junction between β-Al0.25Ga1.75O3 and β-Al0.75In0.25GaO3, coherently strained to (010)-oriented β-Al0.25Ga1.75O3; a dielectric-dependent hybrid + SOC; conduction band offset of β-Al0.75In0.25GaO3 with respect to β-Al0.25Ga1.75O3: 0.250 eV; computed band gap of β-Al0.25Ga1.75O3: 5.31 eV; computed band gap of β-Al0.75In0.25GaO3: 5.58 eV
SiGe (110) grown on hexagonal CuAlO2 (10-10); r2SCAN+rVV10 with HSE06 band edges; valence band offset of SiGe with respect to CuAlO2: 1.75 eV; conduction band offset of SiGe with respect to CuAlO2: -0.746 eV
P4/mmm NbRu(111) on Fdd2 Sr3As4(010); r2SCAN+rVV10 with HSE06 band edges (remark: this method failed a lab check: a barrier's change between two metals on one substrate); φBn: 0.343 eV; φBp: 0.787 eV
P63/mmc YCuO2(11-20) on I41/amd TaBO4(100); r2SCAN+rVV10 with HSE06 band edges; valence band offset of YCuO2 with respect to TaBO4: 2.40 eV; conduction band offset of YCuO2 with respect to TaBO4: 1.03 eV
rhombohedral CHf2N (R-3m); r²SCAN; E_f: -1.56 eV/atom
Al (111)/1L-SnS contact; r2SCAN+rVV10; work of separation without relaxation: 0.542 J/m2; interlayer distance: 3.03 Å; contact work function: 4.13 eV; VL shift on addition of the two-dimensional layer: -0.142 eV
R-3m Ba3As2O8(0001) on P-4m2 AlInAs2(100) [zincblende (110)]; r2SCAN+rVV10; interfacial work of separation: 0.302 J/m2; shortest film–substrate distance: 2.18 Å; interface dipole potential: -1.50 eV
Au (111)/BaSe3 (001) interface, lattice match 2; r2SCAN+rVV10 (remark: this method failed a lab check: work of separation); interfacial work of separation: 0.752 J/m2
Ca (110)/Zn2SiO4 (11-20) interface; r2SCAN+rVV10 (remark: this method failed a lab check: work of separation); interfacial work of separation: 2.94 J/m2
Sr3SnO (110)/Au (111) interface; r2SCAN+rVV10; interfacial work of separation: 1.46 J/m2; shortest film–substrate distance: 2.68 Å; ΔΦ (Sr3SnO relative to Au): -3.36 eV
KLaS2 (10-14) grown on MoSe2 (0001), lattice match 2; r2SCAN+rVV10 with HSE06 band edges; valence band offset of KLaS2 with respect to MoSe2: -0.275 eV; conduction band offset of KLaS2 with respect to MoSe2: 1.77 eV
Al2O3/FeIr interface; r²SCAN (remark: a learned potential made the glass); vacuum work function of the separated metal slab: 4.66 eV; ideal work of separation with unrelaxed surfaces: 1.67 J/m2
Zn0.3125Cd0.6875Te/Zn0.1875Cd0.5Mg0.3125Te on Zn0.375Cd0.625Te(001); HSE06 + SOC; conduction band offset of Zn0.1875Cd0.5Mg0.3125Te with respect to Zn0.3125Cd0.6875Te: 0.199 eV; valence band offset of Zn0.3125Cd0.6875Te with respect to Zn0.1875Cd0.5Mg0.3125Te: 0.227 eV; computed band gap of Zn0.3125Cd0.6875Te: 1.40 eV; computed band gap of Zn0.1875Cd0.5Mg0.3125Te: 1.83 eV
CaWO4 (001)/Si (110) interface, lattice match 3; r2SCAN+rVV10; interfacial work of separation: 1.05 J/m2; shortest film–substrate distance: 1.71 Å; interface dipole potential: -0.784 eV
I41/amd Sn(100) on Pm-3m YB6(111); r2SCAN+rVV10; interfacial work of separation: 0.971 J/m2; shortest film–substrate distance: 2.44 Å; ΔΦ (Sn relative to YB6): -0.0652 eV
BaMg2As2 (0001)/MoSe2 (0001) interface; r2SCAN+rVV10; interfacial work of separation: 0.440 J/m2; shortest film–substrate distance: 2.92 Å; interface dipole potential: -0.368 eV